We ran DFT-r2SCAN on an O atom (bonded to 1 In, 1 Ga and 1 Zn at 1.78 to 2.13 Å) in a-InGaZnO4 at a low density of 4.75 g/cm³ (defect-free, melt-quenched sample 6) (remark: such values missed their lab check; a learned potential made the glass) and found that its C_Q (e²qQ/h) of ¹⁷O is 5.27 MHz and its EFG asymmetry parameter η is 0.54.
We ran HISS on C on O's site in monoclinic HfO2 (P21/c) (on the O site with 4 Hf neighbours at a mean 2.20 Å, net spin 1 μB at charge +1 and 0 μB at charge 0, in a metastable form at charge +1) (remark: one charge is never the lowest (negative U); such values missed their lab check) and found that its emission linewidth at 0 K for electron capture by the +1 charge state is 0.54 eV.
We ran RPBE//r²SCAN+rVV10 on the reaction O-H* + (O)2BCl* → (O)3B* + HCl (later ligand exchange; following O-H* + BCl3 → O-BCl2* + HCl and then O-H* + O-BCl2* → (O)2BCl* + HCl; the grafted B is bonded to two O of the surface) on amorphous SiO2 with 4.1 OH per nm² (1.45 nm² cell) (remark: not checked against measurements; may be largely strain; one patch of a glass that a learned potential made) and found that its net reaction energy to the desorbed, separated products is 1.32 eV, its reaction energy to the adsorbed products, before desorption is 1.31 eV and its energy cost of desorbing the gaseous product from the surface is 0.01 eV.